HSE06 run on monoclinic Na2AgF4 (P2_1/c) finished: theoretical least direct gap = 3.67 eV, theoretical band gap with spin-orbit coupling = 2.95 eV
r2SCAN+D4 run on monoclinic SbAsSe3 (P2_1/c) finished: volume = 28.0 Å³ per atom
r2SCAN+rVV10 run on tetragonal SrLa5Se8 (I-4) finished: shear modulus = 32 GPa, Young's modulus = 84 GPa
learned potential, on a structure that it relaxed and DFT didn't run on orthorhombic Mn2Ni5Ge(041) surface (Pbam) finished: adsorption energy of O by a learned potential, on a structure that it relaxed and DFT didn't = -0.24 eV
r2SCAN run on orthorhombic Ni4B3, boron interstitial (remark: with the framework broken) finished: binding energy of one added B atom = -1.77 eV
r2SCAN+rVV10 run on trigonal Ti6N (P-31m) finished: elongation of the equilibrium shape = 1.19, flatness of the equilibrium shape = 1, share of the equilibrium shape on its main form of face = 37 %, mean surface energy of the equilibrium shape = 2.383 J/m², formation energy of a 5 nm particle = -0.337 eV per atom, sphericity of the equilibrium shape = 0.95
r2SCAN run on tetragonal Ta2PtBe2(101) surface (P4/mbm) finished: work function = 4.06 eV
r2SCAN run on triclinic Sr4BiOsV6O22 (P1) finished: formation energy = -2.63 eV per atom
r2SCAN run on orthorhombic La3Pd4Al4 (Immm) finished: density = 6.94 g/cm³, energy above competing phases = -14 meV/atom, cohesive energy = 4.74 eV/atom, states at Fermi level = 0.44 per eV per atom
r2SCAN run on MgRuGe (P4/nmm) finished: net magnetic moment = 0.00 μB per atom
r2SCAN run on La7Co2In3 (Cmmm) finished: shear modulus = 21 GPa, Young's modulus = 55 GPa
r2SCAN+rVV10 run on rhombohedral Sr2IrSi (R3m) finished: bulk modulus = 36 GPa
r2SCAN run on rhombohedral Mo3Se4 (R-3) finished: bulk modulus = 32 GPa
r2SCAN run on orthorhombic SrPtIn(210) surface (Pnma) finished: surface energy = 0.74 J/m²
r2SCAN+rVV10, against HSE06's band edges run on orthorhombic germanium(IV) selenide (Fdd2), vanadium substituting for germanium finished: defect's donor level, below the conduction-band bottom = 2.01 eV, defect's acceptor level, above the valence-band top = 1.42 eV, defect's deepest level, from the nearer band edge = 1.07 eV
r2SCAN run on tetragonal TiTaAl6 (P4/mmm) finished: shear modulus = 109 GPa, Young's modulus = 254 GPa